At the DFT (r2SCAN) level, Na4MgSi2Se6 (C2, no. 5) shows a highest phonon frequency ω_max of 534 1/cm, a mean phonon frequency of 174 1/cm, a Debye temperature from the first moment of the phonon density of states of 334 K, a maximum phonon gap width Δω_max of 98 1/cm, a zero-point energy correction of 32.4 meV/atom and a constant-volume specific heat capacity at 298 K of 0.465 J g⁻¹ K⁻¹.

At the r²SCAN+rVV10 level, zinc indium selenide (P-42m, no. 111) shows a highest phonon frequency ω_max of 244 1/cm, a highest zone-centre LO frequency of 241 1/cm, a mean phonon frequency of 141 1/cm, a Debye temperature from the first moment of the phonon density of states of 270 K, a maximum phonon gap width Δω_max of 7 1/cm and a zero-point energy correction of 26.2 meV/atom.

At the r²SCAN+U level, MgZnMnO4 (Imma) shows a highest phonon frequency ω_max of 736 1/cm, a highest zone-centre LO frequency of 736 1/cm, a mean phonon frequency of 404 1/cm, a Debye temperature from the first moment of the phonon density of states of 775 K, a maximum phonon gap width Δω_max of 0 1/cm and a zero-point energy correction of 75.1 meV/atom.

According to r²SCAN+U, silver magnesium nickel fluoride (AgMgNiF6) (C2/c, no. 15) has a highest phonon frequency ω_max of 549 1/cm, a highest zone-centre LO frequency of 549 1/cm, a mean phonon frequency of 276 1/cm, a Debye temperature from the first moment of the phonon density of states of 529 K, a maximum phonon gap width Δω_max of 0 1/cm and a zero-point energy correction of 51.2 meV/atom.

At the r²SCAN+rVV10 level, strontium tin sulfide (Sr2SnS4) (Ama2, no. 40) shows a highest phonon frequency ω_max of 381 1/cm, a highest zone-centre LO frequency of 381 1/cm, a mean phonon frequency of 177 1/cm, a Debye temperature from the first moment of the phonon density of states of 340 K, a maximum phonon gap width Δω_max of 28 1/cm and a zero-point energy correction of 33.0 meV/atom.

According to r²SCAN+rVV10, ScPSe2S2 (P-1) has a highest phonon frequency ω_max of 599 1/cm, a highest zone-centre LO frequency of 599 1/cm, a mean phonon frequency of 229 1/cm, a Debye temperature from the first moment of the phonon density of states of 438 K, a maximum phonon gap width Δω_max of 77 1/cm and a zero-point energy correction of 42.5 meV/atom.

According to DFT (r2SCAN), SrRhTeO6 (P-31c, no. 163) has a highest phonon frequency ω_max of 700 1/cm, a mean phonon frequency of 373 1/cm, a Debye temperature from the first moment of the phonon density of states of 716 K, a maximum phonon gap width Δω_max of 97 1/cm, a zero-point energy correction of 69.4 meV/atom and a constant-volume specific heat capacity at 298 K of 0.404 J g⁻¹ K⁻¹.

According to DFT (r2SCAN), ScInO3 (R-3) has a highest phonon frequency ω_max of 672 1/cm, a highest zone-centre LO frequency of 672 1/cm, a mean phonon frequency of 345 1/cm, a Debye temperature from the first moment of the phonon density of states of 663 K, a maximum phonon gap width Δω_max of 0 1/cm and a zero-point energy correction of 64.2 meV/atom.

According to DFT (r2SCAN), scandium gallium nitride (Sc3GaN) (Pm-3m, no. 221) has a highest phonon frequency ω_max of 539 1/cm, a mean phonon frequency of 261 1/cm, a Debye temperature from the first moment of the phonon density of states of 501 K, a maximum phonon gap width Δω_max of 100 1/cm, a zero-point energy correction of 48.6 meV/atom and a constant-volume specific heat capacity at 298 K of 0.490 J g⁻¹ K⁻¹.

According to r²SCAN+rVV10, Ba2Ca2Sb2O (I4/mmm, no. 139) has a highest phonon frequency ω_max of 344 1/cm, a highest zone-centre LO frequency of 333 1/cm, a mean phonon frequency of 141 1/cm, a Debye temperature from the first moment of the phonon density of states of 271 K, a maximum phonon gap width Δω_max of 0 1/cm and a zero-point energy correction of 26.3 meV/atom.

According to DFT (r2SCAN), magnesium vanadium sulfide (MgV4S8) (F-43m, no. 216) has a highest phonon frequency ω_max of 431 1/cm, a mean phonon frequency of 252 1/cm, a Debye temperature from the first moment of the phonon density of states of 483 K, a maximum phonon gap width Δω_max of 26 1/cm, a zero-point energy correction of 46.8 meV/atom and a constant-volume specific heat capacity at 298 K of 0.585 J g⁻¹ K⁻¹.

At the r²SCAN+rVV10 level, intermetallic Cs3Bi2 (C2/c, no. 15) shows a highest phonon frequency ω_max of 128 1/cm, a mean phonon frequency of 50 1/cm, a Debye temperature from the first moment of the phonon density of states of 96 K, a maximum phonon gap width Δω_max of 42 1/cm, a zero-point energy correction of 9.4 meV/atom and a constant-volume specific heat capacity at 298 K of 0.152 J g⁻¹ K⁻¹.